Computed values

potassium-doped SnSe with a dopant concentration of 10^15.3 cm⁻³, grown at 320 °C and anion share 1 | VASP (PBEsol with hybrid band edges) (remark: an upper limit) | log10 of the number of compensating elementary charges per cm³: 12
10^20.11 cm⁻³ Ga-doped germanium grown at a temperature of 720 °C | HSE (25% exact exchange in Si, 33% in Ge) defect energies with mass action (remark: an upper limit) | log10 of the number of compensating elementary charges per cm³: 12
niobium-doped WS2 with a dopant concentration of 10^20.6 cm⁻³, grown at 850 °C and anion share 0.7 | Our DFT code (r2SCAN) (remark: an upper limit) | log10 of the number of compensating elementary charges per cm³: 12
hexagonal 4H-SiC with Al at a doping level of 10^17.7 cm⁻³ (growth conditions: 1500 °C, anion share 1) | HSE06 defect energies in mass action (remark: an upper limit) | log10 of the number of compensating elementary charges per cm³: 12
sodium-doped Cu2O with a dopant concentration of 10^18 cm⁻³, grown at 900 °C and anion share 1 | Our DFT code (r2SCAN) | log10 of the number of compensating elementary charges per cm³: 16.23
diamond (C) synthesized at 850 °C with beryllium doping at a level of 10^17.3 cm⁻³ | VASP (PBEsol with hybrid band edges) (remark: an upper limit) | log10 of the number of compensating elementary charges per cm³: 12 | log₁₀ solid solubility (cm⁻³): 10.00